Calculated properties

Compound, System, Functional, Remark, Result
reaction ScCp2Cl* → Sc(cyclo[CCHCHCHCH])CpCl* + H* on Al/Sc-terminated Al3Sc(111) precovered with 6.9 Cl per nm², 2.03 nm² of surface per periodic cell, r2SCAN+rVV10//rev-vdW-DF2, the same calculation in rev-vdW-DF2 missed its lab check on clean surfaces' barriers; any barrier to entering the layer is left out, "E_a,app (from the gas-phase reactant) -0.11 eV"
reaction MoHCp(CO)3* → MoHCp(CO)2* + CO* on Mo(110) precovered with 9.1 CO per nm², 1.75 nm² of surface per periodic cell, RPBE//rev-vdW-DF2, the saddle has no imaginary mode on a rigid slab; any barrier to entering the layer is left out, "E_a,app (from the gas-phase reactant) -0.39 eV"
Ni(CH2CHCH2)2* → Ni(CH2CHCH2)* + CH2CHCH2* on Si-terminated NiSi2(111) with 2.6 N(CH3)2 nm⁻² preadsorbed, 1.15 nm² of surface per periodic cell, RPBE//rev-vdW-DF2, -, "E_a,app (from the gas-phase reactant) 0.39 eV; coverage-induced shift of the transition-state energy from its clean-surface value, both relative to the gas phase 1.84 eV"
"Si2Cl6* → 2 SiCl3* on Mo-precovered, Si-terminated Mo3Si(110) (17.7 Mo nm⁻²)", 1.35 nm² of surface per periodic cell, optB88-vdW//rev-vdW-DF2, "the same calculation in rev-vdW-DF2 missed its lab check on clean surfaces' barriers; only an estimate, as no saddle converged; a reactant or product has no intact minimum", "E_a,app (from the gas-phase reactant) -1.54 eV"
reaction Ir(Me-amd)(CO)2* → Ir(Me-amd)(CO)* + CO* on Ir(111) precovered with 23.0 B per nm², "1.61 nm² cell, Me-amd: N,N'-dimethylacetamidinate", r2SCAN+rVV10//rev-vdW-DF2, "the same calculation in rev-vdW-DF2 missed its lab check on clean surfaces' barriers; the layer has a lower arrangement that the search missed; the surface itself rearranges; the search may have missed a lower arrangement of the layer; the path may rise further; only an estimate, as no saddle converged", "E_a,app (from the gas-phase reactant) -3.50 eV"
reaction Rh(MeCp)(chd)* → Rh(cyclo[CH2CHCHCHCHCH])(MeCp)* + H* on Rh(111) precovered with 1.3 (MeCp) per nm², "1.57 nm² cell, chd: 1,3-cyclohexadiene", optB88-vdW//rev-vdW-DF2, the same calculation in rev-vdW-DF2 missed its lab check on clean surfaces' barriers; any barrier to entering the layer is left out, "E_a,app (from the gas-phase reactant) -0.44 eV"
reaction Ti(N(CH3)2)3(Cp)* → Ti(N(CH3)2)3* + (Cp)* on Si/Ti-terminated C54-TiSi2(131) (axes a < b < c), -, optB88-vdW//rev-vdW-DF2, the same calculation in rev-vdW-DF2 missed its lab check, "E_a,app (from the gas-phase reactant) -1.99 eV"
reaction Co(tmeda)Cl2* → Co(CH3N(CH2)CH2CH2N(CH3)CH3)Cl2* + H* on Si-terminated CoSi2(111) precovered with 2.7 N(CH3)2 per nm², "1.49 nm² cell, tmeda: tetramethylethylenediamine", rev-vdW-DF2, this method missed its lab check on clean surfaces' barriers; further bonds break past the saddle, "E_a,app (from the gas-phase reactant) 0.19 eV"
the reaction Ru(cymene)(chd)* → Ru(chd)* + cymene* on Ru(0001) precovered with 5.7 NH per nm², "1.59 nm² cell, chd: 1,3-cyclohexadiene, cymene: p-cymene", optB88-vdW//rev-vdW-DF2, "the same calculation in rev-vdW-DF2 missed its lab check on clean surfaces' barriers; the path may rise further; any barrier to entering the layer is left out; only an estimate, as no saddle converged", "E_a,app (from the gas-phase reactant) -0.38 eV"
reaction Ru(C6H6)(chd)* → Ru(cyclo[CCHCHCHCHCH])(chd)* + H* on Al-terminated RuAl(100) precovered with 16.1 H per nm², "1.61 nm² cell, chd: 1,3-cyclohexadiene", rev-vdW-DF2, "this method missed its lab check on clean surfaces' barriers; the barrier may be too high, as the path starts above the reactants' lowest state; any barrier to entering the layer is left out", "E_a,app (from the gas-phase reactant) -0.23 eV"
surface reaction Si3H8(ads) → SiH3SiHSiH3(ads) + H(ads) on Ni/Si-terminated NiSi(111) initially covered with PF3 at 2.6 per nm², 1.16 nm² of surface per periodic cell, r2SCAN+rVV10//rev-vdW-DF2, the same calculation in rev-vdW-DF2 missed its lab check on clean surfaces' barriers; any barrier to entering the layer is left out, "E_a,app (from the gas-phase reactant) -0.44 eV"
cleavage of adsorbed SiHCl3 to adsorbed SiHCl2 plus adsorbed Cl on Ru/Si-terminated CsCl-type RuSi(110) precovered to 16.5 Ru per nm², 0.97 nm² of surface per periodic cell, optB88-vdW//rev-vdW-DF2, the same calculation in rev-vdW-DF2 missed its lab check on clean surfaces' barriers; the program warned about an electronic state; the saddle is mainly another motion than the bond's breaking; further bonds break past the saddle, "E_a,app (from the gas-phase reactant) -0.65 eV"
cleavage of Si2H6* into SiH3SiH2* + H* on a TaSi2(10-12) slab terminated by Si and pre-covered by 7.9 CH3 per nm², 1.53 nm² of surface per periodic cell, r2SCAN+rVV10//rev-vdW-DF2, "the same calculation in rev-vdW-DF2 missed its lab check on clean surfaces' barriers; the layer has a lower arrangement that the search missed; the layer rearranges into a higher form than its reference, and a lower one may exist; the barrier may be too low, as DFT didn't follow the whole path; any barrier to entering the layer is left out", "E_a,app (from the gas-phase reactant) -0.18 eV"
"CoH(PF3)4(ads) → CoH(PF3)3(ads) + PF3(ads) on CoSi(100) (Co/Si termination, Co precoverage 20.5 nm⁻²)", 1.56 nm² of surface per periodic cell, RPBE//rev-vdW-DF2, "may include the slab's own magnetism; the path may rise further; only an estimate, as no saddle converged; further bonds break past the saddle", "E_a,app (from the gas-phase reactant) 1.24 eV"
decomposition of SiH3N(CH3)2* to N(CH3)2* + SiH3* on t-WSi2(112) with Si termination and a precoverage of 18.5 W/nm², 1.24 nm² of surface per periodic cell, optB88-vdW//rev-vdW-DF2, "the same calculation in rev-vdW-DF2 missed its lab check on clean surfaces' barriers; the barrier may be too high, as the path starts above the reactants' lowest state; the layer is metastable; further bonds break past the saddle", "E_a,app (from the gas-phase reactant) -2.71 eV"
reaction Rh(CH2CHCH2)(CO)2* → Rh(CH2CCH2)(CO)2* + H* on Si-terminated MnP-type RhSi(011) (axes b < a < c) precovered with 3.8 CH2CHCH2 per nm², 1.58 nm² of surface per periodic cell, rev-vdW-DF2, "this method missed its lab check on clean surfaces' barriers; the layer has a lower arrangement that the search missed; the surface itself rearranges; the barrier may be too low, as DFT didn't follow the whole path; any barrier to entering the layer is left out", "E_a,app (from the gas-phase reactant) -0.22 eV"
reaction Ni(CH2CHCH2)2* → Ni(CH2CHCH2)* + CH2CHCH2* on Ni-terminated δ-Ni2Si(100) (axes b < a < c) precovered with 2.9 N(CH3)2 per nm², 1.05 nm² of surface per periodic cell, optB88-vdW//rev-vdW-DF2, "the same calculation in rev-vdW-DF2 missed its lab check on clean surfaces' barriers; the layer rearranges into a higher form than its reference, and a lower one may exist; DFT didn't follow the whole path", "E_a,app (from the gas-phase reactant) -1.04 eV"
"SiH2Cl2* → SiHCl2* + H* elementary reaction on Si-terminated PtSi ((011) facet, axes b < a < c) with an F precoverage of 5.1 per nm²", 1.58 nm² of surface per periodic cell, RPBE//rev-vdW-DF2, any barrier to entering the layer is left out, "E_a,app (from the gas-phase reactant) 1.15 eV"
reaction Ti(CH3)Cl3* → Ti(CH2)Cl3* + H* on Al-terminated γ-TiAl(110) precovered with 8.8 CH3 per nm², 1.37 nm² of surface per periodic cell, r2SCAN+rVV10//rev-vdW-DF2, "the same calculation in rev-vdW-DF2 missed its lab check on clean surfaces' barriers; the layer has a lower arrangement that the search missed; the surface itself rearranges; the search may have missed a lower arrangement of the layer; may include a further rebuilding of the surface; the layer is metastable; any barrier to entering the layer is left out; only an estimate, as no saddle converged; the slab's lower magnetic state isn't used", "E_a,app (from the gas-phase reactant) -0.18 eV"
the reaction SiH3N(CH3)2* → SiH2N(CH3)2* + H* on Si-terminated tetragonal MoSi2(112) precovered with 8.1 Cl per nm², 1.24 nm² cell, rev-vdW-DF2, this method missed its lab check on clean surfaces' barriers; the layer has a lower arrangement that the search missed; the saddle has no imaginary mode on a rigid slab; the surface itself rearranges; may include a further rebuilding of the surface, "E_a,app (from the gas-phase reactant) 0.98 eV"